Simulation summary

Crystal	Space group	Case	Method	Remark	Base-10 logarithm of the solid solubility of chlorine at 100 °C in atoms per matrix atom	Base-10 logarithm of the solid solubility of chlorine at 400 °C in atoms per matrix atom	Base-10 logarithm of the solid solubility of chlorine at 800 °C in atoms per matrix atom
Ag	Fm-3m, no. 225	bound vacancy–chlorine pair, equilibrium vacancies, 1 bar HCl + 1 bar H2, compound formation excluded	PBEsol on rescaled r2SCAN geometries	not checked against measurements	-18.4	-11.9	-8.9
TiC	Fm-3m	interstitial Cl, Cl takes a site of C and pushes that atom out, under 1 bar each of HCl and H2, if no compound forms	r²SCAN	not checked against measurements; the lowest interstitial has a host atom off its site, which may take a high barrier to reach	-67.4	-39.2	-26.0
Hf	P63/mmc, no. 194	Cl interstitial defect, HCl/H2 atmosphere at 1 bar per gas, in the absence of compound formation	RPBE on rescaled r2SCAN geometries	not checked against measurements	-17.1	-11.9	-9.4